MoNaSe₃ (Pm-3m, No. 221) by PET-MAD-S 1.6 (machine-learned potential) (remark: without LO-TO splitting) -> maximum zone-center phonon frequency (no LO-TO splitting) 193 cm-1